Simulation summary

aqueous [Mo(C4H4O6)(H2O)3]⁺, octahedral, quartet, ligand bound by 1 alcohol OH and 2 carboxyl O, protonated at alcohol O and coordinated alcohol O; ligand, in any protonation state: L-tartrate | B3LYP-D4/C-PCM with no outer waters | smallest bond length r(Mo–O) to a ligand carboxyl group: 2.062 Å | maximum Mo–O(carboxyl) bond distance: 2.072 Å | Mo–ligand alcohol OH bond length: 2.143 Å | r_min(Mo–O_water): 2.149 Å | Mo–H2O bond length (max): 2.175 Å